Calculated properties

monoclinic HfO2 (P21/c), Y on Hf's site next to a vacancy of O, on the O site with 3 Hf neighbours at a mean 2.08 Å, net spin 0 μB at charge +1 and 1 μB at charge 0, in a metastable form at charge 0 by HISS (remark: such barriers missed their lab check, and real ones can be far lower) => classical capture barrier from the configuration-coordinate curves (electron capture at charge +1) 0.08 eV, Marcus capture barrier (electron capture at charge +1) 0.07 eV